Within r2SCAN meta-GGA, the recoil ejection of SiHBr from the surface of HBr-modified Si(100) (5.1 HBr nm⁻² added to the bare p(2×2) buckled-dimer surface) (T = 0 K, supercell area 1.18 nm², outward normal recoil of the whole SiHBr species, with its Si atom 2.12 Å deeper than the topmost atom and 2 Si–Si bonds to the surface) (remark: this method missed its lab check on differences between elements' cohesive energies) is found to have a frozen-atom removal energy (to take neutral SiHBr far away with every atom frozen) of 4.27 eV.